DFT results

FeB$_{3}$ [C2/m, #12]; r2SCAN meta-GGA; shear modulus μ 130 GPa; elastic modulus (E) 324 GPa
ScVN$_{2}$ [I4$_{1}$/amd, #141]; r2SCAN meta-GGA; shear modulus μ 169 GPa; elastic modulus (E) 410 GPa
Ca$_{3}$Cu$_{8}$O$_{11}$ [Pmmn, #59]; r2SCAN+U+rVV10; shear modulus μ 35 GPa; elastic modulus (E) 90 GPa
FeO$_{3}$ [Im-3, #204]; r2SCAN meta-GGA; shear modulus μ 69 GPa; elastic modulus (E) 182 GPa